When rutile TiO2 with 1 Ga for Ti and 1 Ta for Ti in 8 formula units (lowest arrangement found, stress-free, space group Cm) is calculated with r2SCAN+rVV10 (remark: not checked against measurements), the theoretical band gap is 2.37 eV.
When O on P's site in zinc-blende GaP [F-43m] (net spin 0 μB at charge +1 and 1 μB at charge 0) is calculated with HISS (remark: this level is far from its measurements; such values missed their lab check), the vertical emission energy if radiative (electron capture at charge +1) is 0.56 eV, the vertical photoionization energy (electron release from charge 0) is 1.43 eV, the vertical emission energy if radiative (hole capture at charge 0) is 1.11 eV and the vertical photoionization energy (hole release from charge +1) is 1.98 eV.
We ran RPBE//r2SCAN+rVV10 on the reaction O-Co(C5H5)* + H2O → O-Co(OH)* + CpH (co-reactant's ligand exchange; following O-H* + CoCp2 → O-Co(C5H5)* + CpH; the grafted Co is bonded to one O and one OH of the surface) on α-cristobalite SiO2(101) terminated by 4.9 non-geminal single silanol groups per nm² (1.63 nm² surface cell) (remark: r2SCAN+rVV10 missed its lab check on barriers; a spin crossing wasn't calculated; its electronic state is in doubt; the reference surface isn't in its lowest form; the reference surface relaxed to a lower form) and found that its activation barrier (from the adsorbed state) is 1.34 eV and its overall barrier (largest rise from any state to a later one, desorption included) is 1.34 eV.
We ran B2GP-PLYP-D3(BJ)//ωB97X-D3(BJ) on the gas-phase dissociative ionization e⁻ + HfCp(OMe)3 → Hf(OMe)3⁺ + Cp + 2 e⁻ (remark: not checked against measurements) and found that its thermochemical threshold energy at 0 K is 10.19 eV.
When the reaction MoCl5 → MoCl4* + Cl* at a full inhibitor layer of bis(dimethylamino)dimethylsilane (bound by SiMe2(NMe2)2 + H* → SiC4H12N* + C2H7N; 2.3 per nm²), less one molecule per cell, on hydroxylated monoclinic ZrO2(-111) with 4.5 bridging OH nm⁻² (1.33 nm² supercell) is calculated with optB88-vdW//r2SCAN+rVV10 (remark: not checked against measurements; from a constrained structure, not a true saddle), the transition-state energy (relative to the separated reactants) is -2.56 eV, the activation barrier (from the adsorbed state) is 0.80 eV and the shift of the transition-state energy by the inhibitor (inhibited less uninhibited surface, each at its best site) is 0.16 eV.
We ran r2SCAN+rVV10 on the reaction [I]* + HfCp(NMe2)3 → NMe2* + [I]Hf(C5H5)(NMe2)2 (HfCp(NMe2)3 = (cyclopentadienyl)tris(dimethylamido)hafnium) at a full inhibitor layer of iodoethane (bound by EtI → C2H4* + I* + ½ H2; 2.7 per nm²) on clean (110) surface of tungsten (1.48 nm² supercell) (remark: not checked against measurements) and found that its transition-state energy (relative to the separated reactants) is 1.05 eV, its activation barrier (from the adsorbed state) is 1.82 eV, its reaction energy (from the separated reactants to the adsorbed products) is -0.13 eV and its reaction energy (from the separated reactants to the separated products) is 0.31 eV.
We ran ωB97X-D3(BJ) on gaseous CH3F⁺ (doublet, cation of: fluoromethane) and found that its shortest C-H distance (center to ligand) is 1.089 Å, its longest C-H distance (center to ligand) is 1.173 Å, its C-F distance is 1.283 Å, its smallest F-C-H angle is 110 degrees, its largest F-C-H angle is 117 degrees and its smallest H-C-H angle is 75 degrees.
When the reaction Si-H* + MoO2Cl2 → Si-MoO2Cl* + HCl on 4H-SiC(0001) slab with every top-layer silicon atom terminated by one hydrogen atom (10 Pa gas pressure, 0.98 nm² cell) is calculated with transition-state theory on rev-vdW-DF2//r2SCAN+rVV10 (remark: this method missed its lab check on sticking probabilities; a lower path may exist; on the hexagonally stacked one of this polytype's two terraces; with estimated vibrations), the log10 of the rate constant of the reaction from the adsorbed state in s⁻¹ (250 °C) is -13.0.
When a surface O atom (bonded to H and 2 Zn; accepting an H bond from O, donating an H bond to S; 0.7 Å below the adsorbate-free surface's top heavy atom) beside reacted H2S (split into SH (on Zn) and H (on O)) on InGaZnO4 (amorphous, 6.9 surface OH per nm²) (areal coverage of 0.86 per square nanometer) is calculated with HSE06 ΔSCF on r2SCAN+rVV10 geometries (remark: its lab check passed, but had no case like this; one small patch, and a learned potential made the glass; the surface is metastable, as it has a lower form; other products may be lower), the core-level O 1s binding energy (from the vacuum level of the adsorbate-free surface, calibrated to one measured line) is 536.23 eV and the core-level O 1s binding-energy shift (relative to the substrate's own line) is 1.70 eV.
We ran r2SCAN meta-GGA on a freestanding 0.61 nm thick membrane with (100) surface orientation, made of Al3Sc [No. 221] (3 atomic layers, Al-terminated on both sides, ordered N adlayer of 6 atoms/nm² on the top surface, T = 300 K, transport along [010], projected onto atomic spheres) and found that its share of the ballistic conductance (on the adsorbed N) is 13.1 %, its share of the ballistic conductance (layer 1 from the top, Al) is 15.6 %, its share of the ballistic conductance (layer 2 from the top, Al/Sc) is 54.8 % and its share of the ballistic conductance (layer 3 from the top, Al) is 16.5 %.
We ran r2SCAN+rVV10 on the reaction Mg-O + HF → Mg-F + H-O of one molecule with one Mg-O bond in amorphous MgSiO3 (at one 1.86 Å bond picked for a low transition state, with the attacked Mg bonded to 5 O, and the leaving O to 1 Si and 1 Mg at an angle of 148° to the bond, in the product) (remark: a learned potential made the glass; the molecule falls apart with no barrier; the attacked bond doesn't fully break) and found that its Bader charge of the attacked Mg is 1.70 e, its Bader charge of the leaving O is -1.53 e, its Bader charge of the molecule's F is -0.83 e and its Bader charge of the transferred H is 0.68 e.
We ran ωB97X-D3(BJ) on gaseous Mn2(CO)10⁻ (doublet, anion of: dimanganese decacarbonyl) and found that its zero-point energy is 2.331 eV.
We ran r2SCAN-D4//ωB97X-D3(BJ) on the pre-reactive complex for the silylation reaction AlH(CH3)2 + Si2Cl6 → AlH(SiCl3)(CH3) + SiCl3CH3 in the gas phase (singlet spin state) (remark: not checked against measurements) and found that its enthalpy at 298 K relative to the separated reactants is -26.9 kJ/mol.
When a Ga atom (bonded to 5 O; to 6 O without the defect; 2.48 Å from the defect) at an O vacancy (charge 0; the missing O was bonded to 1 In and 2 Ga; nearest metals In at 1.5 Å, Ga at 1.8 Å, Ga at 2.5 Å, Ga at 3.4 Å and Ga at 3.7 Å) in non-crystalline In-Ga oxide of metal composition In:Ga = 1:5 is calculated with LAK on r2SCAN geometries (remark: such values missed their lab check; a learned potential made the glass), the quadrupole coupling C_Q of ⁷¹Ga is 21.3 MHz.
When a Zn atom (bonded to 4 O; 2.92 Å from the defect) at an O vacancy (charge +2; the missing O was bonded to 1 Ga and 2 Zn; nearest metals Ga at 2.3 Å, Zn at 2.9 Å, Ga at 2.9 Å, Zn at 2.9 Å and Ga at 3.3 Å) in non-crystalline Ga-Zn oxide of metal composition Ga:Zn = 5:1 is calculated with r2SCAN meta-GGA (remark: such values missed their lab check; a learned potential made the glass; the sign means little, as η is near 1), the quadrupole coupling C_Q of ⁶⁷Zn is -23.3 MHz and the field-gradient asymmetry η is 0.90.
When the tetragonal (P42/nmc) phase of Hf0.5Zr0.5O2 doped with Zn on 3.12% of cation sites, with 1.56% of the O sites vacant for charge compensation (on a (001) polar-phase template at 0% epitaxial strain, in its own energetically favored orientation, one Zr16Hf15ZnO63 quasirandom configuration) is calculated with r2SCAN+rVV10, the mean Born effective charge of Zn is 2.30 e, the mean Born effective charge of Hf is 5.25 e, the mean Born effective charge of Zr is 5.36 e and the mean Born effective charge of O is -2.65 e.